Simulation summary

iron monoboride in I41/amd, No. 141
functional: DFT (PBEsol)
net spin moment: 0.65 μ_B/atom
experiment: FeB (Pnma): saturation moment per atom 0.56 μB (extrapolated to 0 K)

HfGeSe in P4/nmm, No. 129, Br replacing Se, 1/16 substitution
functional: hybrid DFT (HSE06)
calculated gap between the highest occupied and lowest unoccupied levels: 0.000 eV

VMn2As in Fm-3m, No. 225
functional: HSE12
remark: doubtful
calculated smallest valence-to-conduction band gap at the same k-point: 1.107 eV

SnTe3 (1 1 0) in P4/mmm, No. 123, 18.9 Å slab
functional: WC+SOC
average DOS within approximately ±0.2 eV of the Fermi level: 0.479 states/eV per atom

BaSrCuGe, slab cut parallel to the (11-20) plane, ≈9-Å-thick layer, indices in the ordered crystal's lattice basis
functional: optB88-vdW
vacuum work function: 2.85 eV

CsC2N5 in C2/c, No. 15
functional: DFT (r2SCAN)
minimum interatomic distance: 1.157 Å

AlPSe3 in R3, No. 146, free-standing 2D crystal, 4-layer stack
functional: DFT (LDA)
remark: doubtful: the gap is so narrow that the bands may be crossed or inverted
calculated band-gap energy: 0.05 eV

HfCu2 in P6/mmm, (10-11) surface, 6.7 Å film
functional: optB86b-vdW
average DOS within approximately ±0.2 eV of the Fermi level: 0.787 states/eV per atom